Simulation summary

HSE06 run on BaO6PPd (space group P312, no. 149) finished: electronic density of states near the Fermi level (within about 0.2 eV) = 0.441 states/eV per atom, VRH shear modulus G = 45.52 GPa, aggregate Young's modulus Y (VRH) = 121.2 GPa, c11 = 236.6 GPa, c12 = 121.7 GPa, c13 = 61.29 GPa
HSE06 run on Zr6CSb (space group R-3) finished: electronic density of states near the Fermi level (within about 0.2 eV) = 0.324 states/eV per atom, VRH shear modulus G = 61.82 GPa, aggregate Young's modulus Y (VRH) = 157.6 GPa, c11 = 201.5 GPa, c12 = 69.16 GPa, c13 = 75.22 GPa
LDA run on AlAs4NSb4 (space group I-4, no. 82), +1% uniaxial strain parallel to [110] finished: electronic density of states near the Fermi level (within about 0.2 eV) = 0.147 states/eV per atom, energy difference ΔE with respect to the unstrained lattice = 0.252 meV atom⁻¹, uniaxial stress σ (positive in tension) = 0.363 GPa
PBEsol run on CuRh2 (space group P-3m1, no. 164) finished: electronic density of states near the Fermi level (within about 0.2 eV) = 1.154 states/eV per atom, average Fermi velocity = 3.868 10⁵ m/s, unscreened plasma energy averaged over polarisation directions = 7.033 eV, ħω_p,ab = 7.328 eV, Drude plasma frequency for light polarized along c = 6.403 eV, directionally averaged resistivity–mean free path product = 5.616 10⁻¹⁶ Ω m²
LDA run on TiP-type zirconium monoarsenide, under an applied pressure of 5 GPa finished: electronic density of states near the Fermi level (within about 0.2 eV) = 0.279 states/eV per atom
TM run on HfZrCo4 (space group F-43m) finished: electronic density of states near the Fermi level (within about 0.2 eV) = 1.306 states/eV per atom
HISS run on Ca2IrPt3 (space group R-3m, no. 166) finished: electronic density of states near the Fermi level (within about 0.2 eV) = 0.290 states/eV per atom
r2SCAN run on TaRh2Ru (space group P4/mmm), on the lattice of TaRh2Ni finished: electronic density of states near the Fermi level (within about 0.2 eV) = 0.709 states/eV per atom, average Fermi velocity = 5.088 10⁵ m/s, unscreened plasma energy averaged over polarisation directions = 6.390 eV, ħω_p,ab = 6.184 eV, Drude plasma frequency for light polarized along c = 6.783 eV, directionally averaged resistivity–mean free path product = 6.965 10⁻¹⁶ Ω m²